DFT results

With N12, we obtain for orthorhombic Sc6Zn2Cd3Si in #38 (remark: doubtful: it includes the strain energy of another functional's geometry) an energy of mixing from Sc6Zn5Si and Sc6Cd5Si in the Cmmm structure of 18.18 meV/atom.